Computed values

Crystal	Space group	Functional	Lowest zone-centre optic mode frequency (negative when imaginary) [cm-1]
AgCrSe2	R3m	GGA-PBE	40.92